First-principles data

OFR2 gives PdLaGe2Si (I4mm) (+2% equibiaxial strain in (100), other strain components zero) a DOS near E_F (about ±0.2 eV) of 0.258 states/eV per atom and a half-trace of the in-plane stress tensor (compression negative) of 4.026 GPa.
PBEsol+SOC gives CdInLa2 (P4/mmm) a DOS near E_F (about ±0.2 eV) of 1.188 states/eV per atom and a Fermi velocity averaged over the Fermi surface of 2.380 10⁵ m/s.
r²SCAN predicts that Sc4Sb3S (Cmmm) (on the lattice of Sc4As3S) has a DOS near E_F (about ±0.2 eV) of 0.278 states/eV per atom.
r2SCAN+SOC predicts that ZrTaCGe (P-6m2) (keeping the HfZrCGe lattice) has a DOS near E_F (about ±0.2 eV) of 0.543 states/eV per atom.